## monoclinic H2V2O5 (space group C2/m), (100) facet, 6.0 Å thick
HSE results
ionization potential: 6.75 eV

## tetragonal BiTi7 (space group I4/mmm), neutral Ti vacancy defect (next to 4 Bi and 8 Ti), supercell of 32 atoms
GGA-PBEsol results
density of states within about 0.4 eV of the Fermi level: 1.317 states/eV per atom

## tetragonal PtCo (space group P4/nmm), (001) facet, 14.4 Å thick
PBEsol+DMFT results
largest lasting moment of a d shell in the paramagnet: 1.267 μB
largest instantaneous moment of a d shell: 1.790 μB
mass enhancement of the quasiparticles: 2.844

## C40 titanium disilicide, (0001) facet, 4.4 Å thick
HSE results
theoretical band gap: 0.00 eV
experiment: bulk TiSi2 (ε): band gap = 0 eV (metallic, no gap)

## tetragonal Zn2CoMn (space group I4/mmm), (100) facet, 3.6 Å thick
GGA-PBEsol results
net magnetic moment: 1.09 μB per atom

## Sr2MnO3Cl (space group P4/nmm), (100) surface, 9.6 Å film
r²SCAN results
mean distance to the nearest neighbour: 2.248 Å
distance between the film's outermost nuclei: 8.228 Å
shortest distance between two atoms: 1.798 Å

## tetragonal AuLaO (space group P4/nmm), (101) facet, 3.5 Å thick
MS-PBEl results
theoretical smallest direct gap: 2.012 eV

## tetragonal BiCa2As (space group P4/mmm), neutral Bi vacancy defect, 32-atom simulation cell, with respect to the elemental phases
PET-MAD-S 1.6 (machine-learned potential) results
formation energy: 1.13 eV

## rhombohedral Zn4S3Te (space group R3m)
HSE results
theoretical widest gap near the Fermi level: 1.103 eV
theoretical gap between filled and empty levels: 1.103 eV

## triclinic Ga3In4Te6Se (space group P-1), neutral In interstitial, supercell of 28 atoms
OFR2 results
density of states within about 0.4 eV of the Fermi level: 0.415 states/eV per atom

## tetragonal ZrLaGe (space group I4/mmm), Ga replacing Ge, substituted fraction x = 1/10
r²SCAN results
substitution energy: 0.90 eV

## tetragonal Bi2PdY (space group P4/nmm), (101) facet, 8.2 Å thick
r²SCAN results
work function: 4.23 eV

## rhombohedral Al2Cu2Ag3 (space group R3m), Fe replacing Cu (next to 6 Ag and 6 Cu), substituted fraction x = 1/8
r²SCAN results
density of states within about 0.4 eV of the Fermi level: 0.315 states/eV per atom
spin polarisation near the Fermi level: -12.29 %
net spin moment of the cell: 3.078 μB
largest spin moment on one atom: 3.160 μB

## Ta6NiGe2 (space group P-62m)
PET-OMat-S (machine-learned potential) results
elastic constant C44: 92.06 GPa
highest zone-centre vibration of the computed cell: 251.2 cm⁻¹
Poisson's ratio (Hill average): 0.315
longitudinal speed of sound in a polycrystal: 4.614 km/s
transverse speed of sound in a polycrystal: 2.396 km/s
elastic Debye temperature: 312.2 K

## triclinic IrLi3O4 (space group P-1), neutral O vacancy defect (next to 2 Ir and 4 Li), 32-atom simulation cell, with respect to the elemental phases
r²SCAN results
formation energy: 3.24 eV

## Ca5MgS6 (space group C2/m)
r2SCAN+D4 results
volume: 22.0 Å³ per atom

## tetragonal Zn4FeSc5 (space group P4/mmm)
HSE12 results
density of states within about 0.2 eV of the Fermi level: 0.410 states/eV per atom

## CsRb4F5 (space group C2/m), (100) surface, 5.8 Å film
optPBE-vdW results
ionization potential: 5.13 eV

## Ca2CdI6 (space group P-31m), sheet, 4 layers
rVV10 results
hole mass (harmonic mean over directions): 3.627 m_e

## Al3Co2RhHf3, film, in (10-10) orientation,, slab thickness of about 12 Å, indexed in the ordered cell, Hf atoms nearest the surface replaced with Nb
HISS results
theoretical band gap: 0.00 eV

## trigonal MgCa2BaSi2O8 (space group P-3), S replacing O (4-fold site), 12.5% S doping
rMGGAC results
theoretical widest gap near the Fermi level: 5.579 eV
theoretical gap between filled and empty levels: 5.579 eV

## monoclinic Zn2Au2Ni (space group C2/m), (001) facet, 10.6 Å thick
r²SCAN results
mean distance to the nearest neighbour: 2.531 Å
distance between the film's outermost nuclei: 8.688 Å
shortest distance between two atoms: 2.463 Å

## SrBe2PAs (space group I4mm), (100) surface, 7.4 Å film
r²SCAN results
remark: doubtful: the cells may differ in a second way, such as a distortion that only some of them made, so their differences needn't come from the stated change
surface energy: 0.69 J/m²

## LaFeAl4 (space group Pmma), Cd substituting for Al (next to 6 Al, 2 Fe and 4 La), 1 in 16
r2SCAN+SOC results
density of states within about 0.4 eV of the Fermi level: 0.599 states/eV per atom